| Crystal | Space group | System | Method | Remark | Density of states mass of all valleys at 300 K [m_e] | Effective density of states at 300 K [×10¹⁹ per cm³] | Modelled Seebeck coefficient at 1e18 per cm3 at 300 K [μV/K] | Modelled highest power factor at 300 K [μW/(cm K²)] | Electronic permittivity | Static permittivity |
|---|---|---|---|---|---|---|---|---|---|---|
| CdI2-type hafnium disulfide | - | electron carriers | PBEsol on HSE06 bands | The power factor isn't converged with the carriers' mesh of wavevectors | 2.1 | 7.9 | -550 | 11 | 7.50 | 31.1 |
| cubic Ga8As7P | #216 | electron carriers | PBEsol on HSE06 bands | - | 0.075 | 0.051 | -140 | 23 | 11.0 | 13.0 |
| cubic GaAl3Sb4 | #215 | electron carriers | PBEsol on HSE06 bands with spin–orbit coupling | - | 0.14 | 0.13 | -200 | 28 | 11.4 | 12.7 |
| orthorhombic InS (indium monosulfide) | #58 | electron carriers | PBEsol on HSE06 bands | - | 0.67 | 1.4 | -400 | 6.4 | 7.70 | 14.0 |
| InGaN2 | Pmc21 | holes | PBEsol on HSE06 bands with spin–orbit coupling | - | 1.2 | 3.5 | 480 | 18 | 6.20 | 11.4 |
| wurtzite beryllium oxide | #186 | electron carriers | PBEsol on HSE06 bands | - | 0.59 | 1.1 | -390 | 29 | 2.90 | 6.9 |
| GaAs (gallium arsenide) | - | electron carriers | PBEsol on HSE06 bands | - | 0.064 | 0.040 | -130 | 29 | 11.3 | 13.3 |
| B1 magnesium selenide | - | electron carriers | PBEsol on HSE06 bands | - | 0.62 | 1.2 | -380 | 9.0 | 6.00 | 18.0 |
| ZnSe (zinc selenide) | - | hole carriers | PBEsol on HSE06 bands with spin–orbit coupling | - | 0.99 | 2.5 | 450 | 9.8 | 6.20 | 9.3 |
| ilmenite-type calcium stannate | - | hole carriers | PBEsol on HSE06 bands | The power factor isn't converged with the carriers' mesh of wavevectors; At their thermal speed the carriers would travel less than 0.5 nm between collisions, so transport in bands, which the calculation assumes, doesn't hold | 17 | 180 | 790 | 11 | 3.50 | 10.9 |
| 2H-SnS2 | P-3m1 | electrons | PBEsol on HSE06 bands | The power factor isn't converged with the carriers' mesh of wavevectors | 1.8 | 5.9 | -510 | 12 | 6.70 | 13.7 |
| tetragonal CaPdF4 | #140 | electron carriers | PBEsol on HSE06 bands | The power factor isn't converged with the carriers' mesh of wavevectors; At their thermal speed the carriers would travel less than 0.5 nm between collisions, so transport in bands, which the calculation assumes, doesn't hold | 3.7 | 18 | -600 | 2.5 | 2.60 | 6.5 |
| cubic Al4Sb3As | #215 | electron carriers | PBEsol on HSE06 bands with spin–orbit coupling | - | 0.19 | 0.20 | -230 | 22 | 10.0 | 11.5 |
| tetragonal Mg4Te3Se | #115 | electron carriers | PBEsol on HSE06 bands with spin–orbit coupling | - | 0.22 | 0.26 | -260 | 4.0 | 4.80 | 7.3 |
| LiNbO3-type zinc metastannate | #161 | electron carriers | PBEsol on HSE06 bands | - | 0.24 | 0.29 | -270 | 3.2 | 4.20 | 17.0 |
| 2H-cuprous aluminate | #194 | hole carriers | PBEsol on HSE06 bands | - | 22 | 260 | 820 | 70 | 4.70 | 8.5 |
| fluorite calcium fluoride | - | electron carriers | PBEsol on HSE06 bands | - | 0.55 | 1.0 | -360 | 1.5 | 2.10 | 8.3 |
| zircon-type hafnium silicate | - | electron carriers | PBEsol on HSE06 bands | - | 9.3 | 71 | -700 | 13 | 3.50 | 12.3 |
| hexagonal AgAlO2 (silver aluminate) | #194 | electron carriers | PBEsol on HSE06 bands | - | 0.65 | 1.3 | -390 | 7.4 | 5.10 | 9.7 |
| cubic In7GaP8 | #216 | electron carriers | PBEsol on HSE06 bands | - | 0.099 | 0.078 | -160 | 14 | 9.50 | 12.4 |
| AlSb | F-43m | electrons | PBEsol on HSE06 bands with spin–orbit coupling | The power factor isn't converged with the carriers' mesh of wavevectors | 1.3 | 3.9 | -460 | 48 | 10.5 | 11.8 |
| trigonal HgO (mercury(II) oxide) | #154 | hole carriers | PBEsol on HSE06 bands with spin–orbit coupling | - | 3.8 | 18 | 630 | 6.9 | 5.40 | 11.3 |
| orthorhombic SnGe3O8 | #71 | electron carriers | PBEsol on HSE06 bands | - | 0.26 | 0.33 | -270 | 4.5 | 4.00 | 16.1 |
| AlAs (aluminum arsenide) | - | electron carriers | PBEsol on HSE06 bands | The power factor isn't converged with the carriers' mesh of wavevectors | 0.74 | 1.6 | -400 | 34 | 8.40 | 10.4 |
| zircon-type ScVO4 | I41/amd | electrons | PBEsol on HSE06 bands | - | 1.1 | 2.9 | -450 | 3.6 | 4.30 | 18.5 |
| tetragonal silver indium sulfide | - | electron carriers | PBEsol on HSE06 bands | - | 0.17 | 0.17 | -230 | 6.4 | 6.30 | 9.7 |
| tetragonal silver thiogallate | - | electron carriers | PBEsol on HSE06 bands | - | 0.19 | 0.21 | -250 | 5.4 | 6.00 | 9.0 |
| cubic GaAl3P4 | #215 | hole carriers | PBEsol on HSE06 bands with spin–orbit coupling | - | 1.4 | 4.1 | 500 | 26 | 7.80 | 10.0 |
| zinc-blende beryllium telluride | - | electron carriers | PBEsol on HSE06 bands | The power factor isn't converged with the carriers' mesh of wavevectors | 0.99 | 2.5 | -440 | 42 | 6.70 | 7.9 |
| Föppl-structure lithium peroxide | - | hole carriers | PBEsol on HSE06 bands with spin–orbit coupling | At their thermal speed the carriers would travel less than 0.5 nm between collisions, so transport in bands, which the calculation assumes, doesn't hold | 8.5 | 62 | 710 | 8.7 | 2.70 | 8.6 |
| beta-Ga2O3 | C2/m | electrons | PBEsol on HSE06 bands | The power factor isn't converged with the carriers' mesh of wavevectors | 0.27 | 0.36 | -280 | 4.4 | 3.60 | 11.4 |
| cuprite copper(I) oxide | - | hole carriers | PBEsol on HSE06 bands with spin–orbit coupling | - | 0.83 | 1.9 | 460 | 32 | 7.20 | 8.1 |